formula  space group  system  theory  remark  result
trigonal YAgSe$_2$ (11$\bar{2}$0)  P$\bar{3}$m1  8.0 Å thick layer  optB88-vdW  doubtful: it includes the strain energy of another functional's geometry  surface energy 0.76 J/m²
1T-vanadium disulfide  -  Te$_\text{V}$, 1 of 9 replaced  HSE06+D3(BJ)  doubtful: it includes the strain energy of another functional's geometry  substitution energy 3.86 eV
monoclinic HfZrSSe$_3$  Cm  2D slab, layer number N = 1  SCAN  -  ionization potential 6.03 eV
Ba2CuZnO4  P4/mmm  Al substituting for Cu, 1 in 4  HSE06 hybrid DFT  -  density of states within about 0.4 eV of the Fermi level 0.020 states/eV per atom
monoclinic Sc$_4$AsS$_2$  P2$_1$/m  Ge$_\text{As}$, 1 of 4 replaced  DFT (PBEsol)  doubtful: it relaxed to a cell whose proportions differ from the given one's by over 8%  substitution energy 0.82 eV
tetragonal K$_4$InBr$_5$ (001)  I4/m  9.8 Å thick layer  r2SCAN+D4  -  electron affinity 1.65 eV
Ga2TeS  C2/m  -  HSE06+D3  -  lattice constant a 17.01 Å; lattice constant b 3.850 Å; lattice constant c 6.609 Å; density 4.599 g/cm³; mean distance to the nearest neighbour 2.422 Å; β of the conventional cell 93.56 °
TiPd4Al3  R-3m  (11-20) surface, 8.7 Å film  WC  doubtful: it includes the strain energy of another functional's geometry  surface energy 1.59 J/m²
RbScGeCl6  P312  (11-20) surface, 10.0 Å film  r2SCAN meta-GGA  -  surface energy 0.16 J/m²
In4SbSe3  I4/mmm  (100) surface, 5.9 Å film  r2SCAN+D3(BJ)  doubtful  work function 4.37 eV
orthorhombic Pd$_2$Ni  Immm  -  DFT (PBEsol)  -  net moment 0.49 μB per atom
orthorhombic In$_2$Al$_2$As$_3$Sb  Pmm2  -  TM  -  calculated widest gap near the Fermi level 0.582 eV; calculated gap between filled and empty levels 0.582 eV
monoclinic Rb$_2$SnZn$_2$Te$_4$ (010)  C2/m  4.4 Å thick layer  DFT (PBEsol)  -  calculated smallest direct gap 1.485 eV
Sc2Sb2Se3Te3  Cm  sheet, 1 layer  PET-OMAD-S+D3(BJ) (machine-learned potential)  -  energy of formation -0.60 eV per atom
Sc4HfAl2  R-3m  (11-20) surface, 9.6 Å film  HSE06 hybrid DFT  -  density of states within about 0.2 eV of the Fermi level 0.666 states/eV per atom
trigonal Y$_3$IrPd$_2$Al$_3$  P31m  Y$_\text{Al}$ (q = 0), relative to the pure elements, supercell of 27 atoms  optB86b-vdW  doubtful: it includes the strain energy of another functional's geometry  defect formation energy 1.07 eV
rhombohedral Y$_{17}$SbB$_{36}$  R$\bar{3}$m  -  r2SCAN meta-GGA  -  lattice constant a 9.829 Å; lattice constant c 23.41 Å
trigonal Sr$_3$Ta$_2$TiO$_9$  P$\bar{3}$m1  V$_\text{O}$ (q = 0) (next to 1 Ta and 1 Ti), relative to the pure elements, supercell of 30 atoms  DFT (PBEsol)  -  defect formation energy 6.50 eV
Ag3ZrSe4  Fmm2  -  r2SCAN meta-GGA  -  lattice constant a 8.525 Å; lattice constant b 8.507 Å; lattice constant c 12.10 Å; density 5.530 g/cm³; mean distance to the nearest neighbour 2.578 Å; mean distance from Zr to its 4 nearest neighbours 2.544 Å
CsCdBiBr6  P312  -  r2SCAN+D3(BJ)-ATM+SOC  -  mean electron mass 1.90 electron masses
hexagonal Pt$_2$BiSb  P$\bar{6}$m2  V$_\text{Pt}$ (q = 0), 32-atom host supercell  r2SCAN meta-GGA  -  density of states within about 0.4 eV of the Fermi level 0.481 states/eV per atom
tetragonal Y$_3$Te$_2$Se (110)  I4/mmm  8.9 Å thick layer  DFT-LDA  -  work function 3.03 eV
GdNi2  Fd-3m  -  AM05+U  -  density of states within about 0.4 eV of the Fermi level 0.637 states/eV per atom; spin polarisation near the Fermi level 14.77 %; largest spin moment on one atom 6.962 μB
FePtCu2  P4mm  -  HSE06 hybrid DFT  -  net moment 0.85 μB per atom
MoTe$_2$ (molybdenum ditelluride)  -  2D slab  HISS  -  electron affinity 3.73 eV
rhombohedral Mn$_2$Ni$_3$Ge  R$\bar{3}$m  Sb$_\text{Ge}$, 1 of 4 replaced  HISS  -  density of states within about 0.4 eV of the Fermi level 0.255 states/eV per atom; spin polarisation near the Fermi level -31.13 %; net spin moment of the cell 40.05 μB; largest spin moment on one atom 4.440 μB
cubic Nb$_{12}$Bi$_3$Sb  Fm$\bar{3}$  -  PET-MAD-S 1.6 (machine-learned potential)  -  volume 19.0 Å³ per atom
Ti2W2N3  I4/mmm  neutral W interstitial, 35-atom cell, from the pure elements  SevenNet-l3i5 (machine-learned potential)  -  defect formation energy 5.18 eV
MgRuRhSi  F-43m  Sn substituting for Si, 1 in 8  PET-OMAD-S (machine-learned potential)  -  substitution energy 1.13 eV
orthorhombic YbNiGa (001)  Pnma  7.3 Å thick layer  PET-OMat-S (machine-learned potential)  -  surface energy 1.38 J/m²
hexagonal Zr$_4$SnPN$_2$  P$\bar{6}$m2  -  SevenNet-0 (machine-learned potential)  -  lowest optical phonon at the zone centre (negative if imaginary) 71.77 cm⁻¹
rhombohedral Sr$_3$Cr$_2$O$_8$  R$\bar{3}$m  N$_\text{i}$ (q = 0), 26-atom host supercell  r2SCAN meta-GGA  doubtful: differences from other cells or methods may come from unequal k-meshes, smearings or other settings  largest spin moment on one atom 1.312 μB